{"formula": "gas-phase reaction Al(CH3CH(CH2)CH3)2(acac) → Al(CH3CH(CH2)CH3)(acac) + CH3CH(CH2)CH3", "case": "acac: acetylacetonate", "xc": "a collision-limit estimate on r2SCAN-D4//PBE0-D3(BJ) with Lindemann falloff", "remark": "not checked against measurements", "log10(k_max / s⁻¹) at 300 °C in 100 Pa N₂, with k_max an upper bound on the rate constant": -5.1}
{"formula": "the gas-phase reaction ZrBr4 → ZrBr3 + Br", "xc": "a collision-limit estimate on ωB97M-V//PBE0-D3(BJ) with Lindemann falloff", "remark": "not checked against measurements", "log10(k_max / s⁻¹) at 300 °C in 100 Pa N₂, with k_max an upper bound on the rate constant": -18.9}
{"formula": "the gas-phase reaction BH2OCH(CH2N(CH3)2)(CH3) → BH2OCH(CH2NCH3)(CH3) + CH3", "xc": "a collision-limit estimate on ωB97M-V//PBE0-D3(BJ) with Lindemann falloff", "remark": "not checked against measurements", "log10(k_max / s⁻¹) at 300 °C in 100 Pa N₂, with k_max an upper bound on the rate constant": -7.5}
{"formula": "gas-phase reaction Ir(EtCp)(CO)2 → Ir(CO)2 + EtCp", "xc": "a collision-limit estimate on ωB97M-V//PBE0-D3(BJ) with Lindemann falloff", "remark": "not checked against measurements; spin-orbit coupling is treated only roughly", "log10(k_max / s⁻¹) at 300 °C in 100 Pa N₂, with k_max an upper bound on the rate constant": -15.1}
{"formula": "the gas-phase reaction Al(iPr-amd)I2 → Al(CH3)I2 + CH3CH(CH3)NCNCH(CH3)CH3", "case": "iPr-amd: N,N'-diisopropylacetamidinate", "xc": "transition-state theory on r2SCAN-D4//PBE0-D3(BJ) with Lindemann falloff", "remark": "the same calculation in ωB97M-V missed its lab check on main-group rates; the saddle lies below the separated products; a bond opens before this saddle, over an unknown barrier", "log10(k_max / s⁻¹) at 300 °C in 100 Pa N₂, with k_max an upper bound on the rate constant": -8.0}
{"formula": "gas-phase reaction Zn(C2H5)Br → Zn(C2H5) + Br", "xc": "a collision-limit estimate on ωB97M(2)//PBE0-D3(BJ) with Lindemann falloff", "remark": "not checked against measurements", "log10(k_max / s⁻¹) at 300 °C in 100 Pa N₂, with k_max an upper bound on the rate constant": -19.8}
{"formula": "the gas-phase reaction CH3C(NH)NH2 → NH2CNH + CH3", "xc": "a collision-limit estimate on PBE0-D3(BJ) with Lindemann falloff", "remark": "not checked against measurements", "log10(k_max / s⁻¹) at 300 °C in 100 Pa N₂, with k_max an upper bound on the rate constant": -14.7}
{"formula": "gas-phase reaction Ir(EtCp)(chd) → Ir(EtCp) + chd", "case": "chd: 1,3-cyclohexadiene", "xc": "a collision-limit estimate on r2SCAN-D4//PBE0-D3(BJ) with Lindemann falloff", "remark": "not checked against measurements; the products need a change of spin", "log10(k_max / s⁻¹) at 300 °C in 100 Pa N₂, with k_max an upper bound on the rate constant": -19.3}
{"formula": "gas-phase reaction W(C6H6)2 → W(cyclo[CCHCHCHCHCH])(C6H6) + H", "xc": "a collision-limit estimate on PBE0-D3(BJ) with Lindemann falloff", "remark": "not checked against measurements", "log10(k_max / s⁻¹) at 300 °C in 100 Pa N₂, with k_max an upper bound on the rate constant": -18.0}
{"formula": "gas-phase reaction Ir(acac)3 → Ir(acac)2 + acac", "case": "acac: acetylacetonate", "xc": "a collision-limit estimate on ωB97M-V//PBE0-D3(BJ) with Lindemann falloff", "remark": "not checked against measurements", "log10(k_max / s⁻¹) at 300 °C in 100 Pa N₂, with k_max an upper bound on the rate constant": -6.2}
{"formula": "gas-phase reaction Cu(hfac)2 → Cu(hfac)(CF3) + CF3C(O)CHCO", "case": "hfac: hexafluoroacetylacetonate", "xc": "transition-state theory on PBE0-D3(BJ) with Lindemann falloff", "remark": "the same calculation in ωB97M-V missed its lab check on main-group rates; a bond opens before this saddle, over an unknown barrier", "log10(k_max / s⁻¹) at 300 °C in 100 Pa N₂, with k_max an upper bound on the rate constant": -8.8}
{"formula": "the gas-phase reaction Al(dmap)(CH3)2 → Al(dmap)(CH3) + CH3", "case": "dmap: 1-dimethylamino-2-propoxide", "xc": "a collision-limit estimate on ωB97M(2)//PBE0-D3(BJ) with Lindemann falloff", "remark": "not checked against measurements", "log10(k_max / s⁻¹) at 300 °C in 100 Pa N₂, with k_max an upper bound on the rate constant": -15.2}